Computed values

CBr(g) + e⁻ → C⁻(g) + Br(g) | ωB97M-V//ωB97X-D3(BJ) (remark: not checked against measurements) | thermodynamic energy threshold E_thr at 0 K 1.99 eV
aqueous cleavage of the Si-O bond of Si(OH)3-OB(OH)3⁻ (a cluster model of borosilicate glass) by water (helped by H3PO4), 3 additional explicit H₂O, etchant at 1 mol L⁻¹, associative reaction path | PBE0-D3(BJ)/SMD//B3LYP-D4 (remark: this method missed its lab check) | Gibbs free energy barrier at 25 °C (largest rise from the reactants or any preceding minimum) 78.3 kJ/mol | lg(k/s⁻¹) per bond from Eyring theory at 25 °C and c(etchant) = 1 mol/L -0.9